Calculated properties

Formula; System; Method; Remark; Binding energy to the surface (negative if bound) [eV]
(CH3)3CNH2 on Ru(0001) precovered with 1.3 ethylbenzene molecules per nm²; 1.59 nm² cell, PhEt: ethylbenzene; RPBE//rev-vdW-DF2; the same calculation in rev-vdW-DF2 missed its lab check on clean surfaces; -0.05